At the r²SCAN level, tetragonal YSi2 shows a rigidity modulus of 20 GPa and a modulus of elasticity of 56 GPa.
At the r2SCAN+rVV10 level, rhombohedral BiInO3 in R3c, rhombohedral shows a ΔHf of -1.6 eV per atom.
According to r²SCAN, cubic GaAl3P4 in P-43m, cubic has a mass density of 2.78 g/cm3, a decomposition energy (negative if stable) of 3 meV atom⁻¹ and a cohesive energy (E_coh) of 4.08 eV per atom.
According to r²SCAN, monoclinic Hf2Ni4Cu3 in C2/m, monoclinic has a mass density of 11.19 g/cm3, a decomposition energy (negative if stable) of 39 meV atom⁻¹, a cohesive energy (E_coh) of 5.10 eV per atom and a DOS at EF of 0.56 per eV per atom.
According to r2SCAN+rVV10, the orthorhombic Sc3S(010) surface in Cmcm, orthorhombic has a vacuum work function of 3.4 eV.
According to a search for surface states (r2SCAN), α-SrSiO3 in C2/c, monoclinic has a calculated energy depth to which empty surface states extend into the bandgap of 0.07 eV, a calculated energy by which filled surface states extend into the bandgap of 0.70 eV and a calculated energy range of the band gap covered by surface states of 0.78 eV.
According to r²SCAN, Mg2BN2Br in C2/c has a V/N of 15 Å3/atom.
At the BEEF-vdW, on RPBE's structures level, the Heusler Co2ZnGe(110) surface shows a H adsorption energy (BEEF-vdW) of -0.46 eV, a BEEF-vdW-computed energy of adsorption for CO of -1.66 eV and a BEEF-vdW adsorption energy of H relative to that of CO of 1.20 eV.
At the r2SCAN+rVV10 level, the hexagonal Sc4SbS3(20-21) surface in P63/mmc, hexagonal shows a γ_surf of 1.2 J m⁻².
According to HSE, tetragonal Rb2Ba6Sb5HO in I4/mcm, tetragonal has a calculated band-gap energy of 1.5 eV.
According to PET-MAD, on structures that it relaxed and DFT didn't, the orthorhombic NbNiP(210) surface in Pnma, orthorhombic (remark: on (210), next to Nb and Ni) has an activation energy for H2* dissociation (ML potential energies and geometries) of 0.23 eV, a transition-state energy for H2 dissociation (MLIP energies and geometries) of -0.01 eV and a H2 dissociation final-state energy EFS (adjacent fragments, ML potential energies and geometries) of -0.58 eV.
According to r²SCAN, tetragonal Zr2NbGe2 in P4/mbm, tetragonal has a total magnetic moment per atom of 0.0 Bohr magnetons per atom.
At the r²SCAN level, the orthorhombic Nd3Ni2Sn7(131) surface in Cmmm, orthorhombic (NSP calculation) shows a γ_surf of 0.8 J m⁻².
At the r²SCAN level, a neutral N vacancy defect (VN) in chalcopyrite CaGeN2 (N-rich) shows a defect formation energy of 2.9 eV.
According to r²SCAN, orthorhombic Rb2CuTaSe4 in Fddd, orthorhombic has a ΔHf of -1.1 eV per atom.
According to r2SCAN, against HSE06's band edges, interstitial Co in La3ScO6 in R-3 has a donor level below the CBM of 1.53 eV, an acceptor transition level relative to the valence band maximum of 4.48 eV and a depth of the deepest CTL from the closest band edge of 2.71 eV.